DFT results

Compound & Symmetry & Case & Method & Result \\
\hline
In$_2$AlBN$_4$ & I$\bar{4}$, #82 & uniaxially strained by +1% along [110] & DFT-PBEsol & strain energy 0.812 meV per atom; uniaxial stress σ (positive in tension) 2.503 GPa \\
CdBe$_7$S$_5$Se$_3$ & P3m1, #156 & - & DFT-HSE06 & calculated band gap 2.82 eV \\
MgRuGa & Pmmm, #47 & - & DFT (LDA) & N(E) within ~0.2 eV of E$_F$ 0.584 states/eV per atom; average Fermi velocity 4.570 10⁵ m/s \\
Sr$_2$ZnCdO$_2$Se$_2$ & Cm, #8 & - & BEEF-vdW & heat of formation -1.76 eV/atom \\